[DFT (PBE)] Hf5NbC6(010) surface (C2/m), 9.8 Å film: E_surf = 3.47 J/m2
[SevenNet-0 (machine-learned potential)] wurtzite gallium antimonide(11-20) surface, 10.7 Å film: E_surf = 0.33 J/m2
[MACE-MPA-0+D3(BJ) (machine-learned potential)] InAlAs2 (P3m1), (11-20) surface, 10.4 Å film: E_surf = 0.67 J/m2
[PET-OMat-S (machine-learned potential)] CoPdNi(11-20) surface (P3m1), 6.5 Å film: E_surf = 1.85 J/m2